According to r2SCAN+rVV10, Cs8AuI3Br4 (#166) has an energy of formation of -1.69 eV per atom.
At the r2SCAN shifted to the HSE06 gap level, U2SiO8·2H2O (#70) shows a refractive index at long wavelengths of 1.76, an electronic permittivity of 3.10, a refractive index at 589 nm of 1.80, a birefringence at long wavelengths of 0.155, a birefringence at 589 nm of 0.155 and a Abbe number of 28.
At the r2SCAN+rVV10 level, RbTlAg2Cl6 (R3) shows a mean electron mass of 0.71 electron masses.
According to DFT (r2SCAN), Ag3Sc(AsO4)2 (#12) has an elastic constant (C44) of 13.6 GPa, an elastic constant (C55) of 22.6 GPa, an elastic constant (C66) of 20.1 GPa, an elastic constant (C15) of 9.0 GPa, an elastic constant (C25) of 8.1 GPa and an elastic constant (C35) of -0.2 GPa.